First-principles data

With WC, we obtain for Sc2Ru3Sn [Cmmm] a D(E) averaged from about 0.2 eV below to about 0.2 eV above EF of 0.717 states/eV per atom.
Calculations on Pt2PdSi [Fmmm] with BLYP yield a D(E) averaged from about 0.2 eV below to about 0.2 eV above EF of 0.240 states/eV per atom.
With r2SCAN meta-GGA, we obtain for Sr2TiAlO6 [Fm-3m] a D(E) averaged from about 0.2 eV below to about 0.2 eV above EF of 0.430 states/eV per atom, a Voigt–Reuss–Hill shear modulus of 109.7 GPa, an aggregate Young's modulus Y (VRH) of 273.1 GPa, a C11 of 312.7 GPa, a C12 of 110.9 GPa and a C44 of 116.1 GPa.
Calculations on BaAg2Si2 [I4/mmm] with LDA (VWN) yield a D(E) averaged from about 0.2 eV below to about 0.2 eV above EF of 0.371 states/eV per atom.
With DFT-LDA, we obtain for CaMgIn [P4/nmm] (at 2 GPa) a D(E) averaged from about 0.2 eV below to about 0.2 eV above EF of 0.411 states/eV per atom.
With HSE12s, we obtain for AgTaWMo [Pm] a D(E) averaged from about 0.2 eV below to about 0.2 eV above EF of 0.684 states/eV per atom and a mean Fermi speed of 3.830 10⁵ m/s.
Calculations on Mo2CuRh [I4/mmm] with HSE06 hybrid DFT yield a D(E) averaged from about 0.2 eV below to about 0.2 eV above EF of 0.808 states/eV per atom and a mean Fermi speed of 4.203 10⁵ m/s.
Calculations on Ga3AlNAs3 [Amm2] with r2SCAN meta-GGA yield a D(E) averaged from about 0.2 eV below to about 0.2 eV above EF of 0.084 states/eV per atom.